DFT-PBE run on Ir3Ni5 (space group No. 35) finished: density of states within about 0.2 eV of the Fermi level = 1.595 states/eV per atom
revPBE run on MnIn2TiO6 (space group P-6m2), -2% uniaxial strain along [11-20] (remark: doubtful: the average over energy may be far from the value at the Fermi level itself, and can even change the other way) finished: density of states within about 0.2 eV of the Fermi level = 0.338 states/eV per atom, spin polarisation near the Fermi level = 25.08 %